amorphous Al₂SiO₅ network, reaction Al-O + NH3 → Al-NH2 + H-O of one molecule with one Al-O bond, at one 1.8 Å bond picked as typical, with the attacked Al bonded to 4 O, and the leaving O to 3 Al at angles of 123° and 127° to the bond / r2SCAN on r2SCAN+rVV10 geometries (remark: not checked against measurements; a learned potential made the glass; other bonds change too; the search is unsure in glasses with a metal) / ΔE(free molecule + empty glass → pre-reaction complex) 2.29 eV
amorphous CaMgSi₂O₆ network, reaction Si-O + NH3 → Si-NH2 + H-O of one molecule with one Si-O bond, at one 1.68 Å bond picked as typical, with the attacked Si bonded to 4 O, and the leaving O to 2 Si and 1 Mg at angles of 96° and 126° to the bond / r2SCAN on r2SCAN+rVV10 geometries (remark: not checked against measurements; a learned potential made the glass; other bonds change too; the search is unsure in glasses with a metal; includes a lasting rearrangement of the glass) / ΔE(free molecule + empty glass → pre-reaction complex) 1.32 eV
fluorosilicate glass (SiOF) with 7 atomic percent fluorine (model composition Si₃₆F₈O₆₈), reaction Si-O + H2S → Si-SH + H-O of one molecule with one Si-O bond, at one 1.63 Å bond picked for a low transition state, with the attacked Si bonded to 4 O, and the leaving O to 2 Si at an angle of 132° to the bond / r2SCAN on r2SCAN+rVV10 geometries (remark: not checked against measurements; the glass is a bond-switching model) / ΔE(free molecule + empty glass → pre-reaction complex) -0.18 eV
compacted amorphous SiO₂, reaction Si-O + HCl → Si-Cl + H-O of one molecule with one Si-O bond, at one 1.63 Å bond picked as typical, with the attacked Si bonded to 4 O, and the leaving O to 2 Si at an angle of 124° to the bond / rev-vdW-DF2 on r2SCAN+rVV10 geometries (remark: not checked against measurements; the glass is a bond-switching model) / ΔE(free molecule + empty glass → pre-reaction complex) 1.33 eV
amorphous HfSiO4, reaction Si-O + HBr → Si-Br + H-O of one molecule with one Si-O bond, at one 1.61 Å bond picked for a low transition state, with the attacked Si bonded to 4 O, and the leaving O to 1 Si and 1 Hf at an angle of 109° to the bond / PBE0-D3(BJ) on r2SCAN+rVV10 geometries (remark: not checked against measurements; a learned potential made the glass; other bonds change too; the search is unsure in glasses with a metal; the molecule is no longer intact at the start) / ΔE(free molecule + empty glass → pre-reaction complex) -0.30 eV
amorphous ZnSnO₃ network, reaction Sn-O + NH3 → Sn-NH2 + H-O of one molecule with one Sn-O bond, at one 2.06 Å bond picked as typical, with the attacked Sn bonded to 6 O, and the leaving O to 2 Zn and 2 Sn at angles of 91°, 98° and 104° to the bond / PBE0-D3(BJ) on r2SCAN+rVV10 geometries (remark: not checked against measurements; a learned potential made the glass; other bonds change too; the search is unsure in glasses with a metal; includes a lasting rearrangement of the glass) / ΔE(free molecule + empty glass → pre-reaction complex) 1.25 eV
borosilicate glass (BSG) with 4 B atoms per 15 Si atoms (Si₃₀B₈O₇₂ cell), reaction Si-O + HCl → Si-Cl + H-O of one molecule with one Si-O bond, at one 1.62 Å bond picked for a low transition state, with the attacked Si bonded to 4 O, and the leaving O to 1 B and 1 Si at an angle of 136° to the bond / r2SCAN on r2SCAN+rVV10 geometries (remark: not checked against measurements; the glass is a bond-switching model) / ΔE(free molecule + empty glass → pre-reaction complex) -0.08 eV
hydrogenated amorphous silicon carbonitride (a-SiCN:H, 21 at.% H, Si₄₆N₃₂C₂₆H₂₈ cell), reaction Si-H + HCl → Si-Cl + H2 of one molecule with one Si-H bond, at one 1.5 Å bond picked as typical, with the attacked Si bonded to H at 1.50, C at 1.82, C at 1.84 and C at 1.88 Å, and the leaving H to 1 Si / r2SCAN+rVV10 (remark: not checked against measurements; the glass is a bond-switching model; other bonds change too; this glass's gap and easiest reactions may be those of defects) / ΔE(free molecule + empty glass → pre-reaction complex) 0.71 eV
glassy phosphosilicate network of composition Si₃₂P₄O₇₄ with 0.125 P atoms per Si, reaction P=O + H2 → P(H)-OH of one molecule with one P=O bond, at one 1.46 Å bond picked for a low transition state, with the attacked P bonded to 4 O, and the double bond's O to 1 P / r2SCAN+rVV10 (remark: not checked against measurements; the glass is a bond-switching model) / ΔE(free molecule + empty glass → pre-reaction complex) -0.04 eV
amorphous GeSe₂ network, reaction Se-Se + H2S → Se-SH + H-Se of one molecule with one Se-Se bond, at one 2.34 Å bond picked for a low transition state and for a low product, with the attacked Se bonded to 1 Se and 1 Ge, and the leaving Se to 1 Se and 1 Ge at an angle of 101° to the bond / r2SCAN on r2SCAN+rVV10 geometries (remark: not checked against measurements; a learned potential made the glass; counted from a lower form of the glass) / ΔE(free molecule + empty glass → pre-reaction complex) -0.18 eV
amorphous Nb₂O₅ network, reaction Nb-O + CH3OH → Nb-OCH3 + H-O of one molecule with one Nb-O bond, at one 2.15 Å bond picked as typical, with the attacked Nb bonded to 6 O, and the leaving O to 3 Nb at angles of 118° and 131° to the bond / rev-vdW-DF2 on r2SCAN+rVV10 geometries (remark: not checked against measurements; a learned potential made the glass; other bonds change too; the search is unsure in glasses with a metal) / ΔE(free molecule + empty glass → pre-reaction complex) 0.50 eV
amorphous Zn₂SiO₄ network, reaction Zn-O + H2 → Zn-H + H-O of one molecule with one Zn-O bond, at one 3.36 Å bond picked for a low transition state, with the attacked Zn bonded to 3 O, and the leaving O to 1 Si and 2 Zn at angles of 65°, 113° and 139° to the bond / PBE0-D3(BJ) on r2SCAN+rVV10 geometries (remark: not checked against measurements; a learned potential made the glass; other bonds change too; the search is unsure in glasses with a metal; counted from a lower form of the glass) / ΔE(free molecule + empty glass → pre-reaction complex) -0.29 eV